Within SevenNet-l3i5 (machine-learned potential), Co21NiPt2 (space group Immm) is found to have a transverse elastic wave velocity in the polycrystal of 2.780 km s⁻¹ and an elastic Debye temperature θD of 411.1 K. Within PET-OMat-S (machine-learned potential), GeLa2Ni3(11-20) surface (space group P-6m2) (4.1 Å slab) is found to have a surface energy σ of 1.17 J m⁻². Within LDA, a N atom occupying a S lattice site (site 2 of 3) in GeS5Sc5 (space group C2/m) (1 out of 20) (remark: doubtful: it includes the strain energy of another functional's geometry) is found to have a ΔE_sub of 1.20 eV. Within HSE, Ga3Ti2(100) surface (space group P4/m) (15.5 Å slab) (remark: doubtful: it includes the strain energy of another functional's geometry) is found to have a surface energy σ of 1.73 J m⁻². Within r2SCAN+D3(BJ), a neutral N vacancy (next to 1 In and 5 Sc) in In3N8Sc4Y (space group C2/m) (32-atom supercell, referenced to the pure elements) is found to have a formation energy of 3.82 eV. Within r²SCAN, BeCd2SeTe2 (space group Imm2) is found to have an a-axis lattice constant of 4.241 angstrom, a cell parameter along the b axis of 4.298 angstrom and a unit cell dimension c of 18.80 angstrom. Within HSE, the neutral N self-interstitial in N5Ti6 (space group C2/m) (33-atom simulation cell) is found to have an electronic density of states near the Fermi level (within about 0.4 eV) of 0.335 states/eV per atom. Within rVV10, a Sb atom occupying a S lattice site (site 4 of 7) in NbS7SeW3 (space group Cm) (1 out of 14) is found to have an electronic density of states near the Fermi level (within about 0.4 eV) of 0.305 states/eV per atom.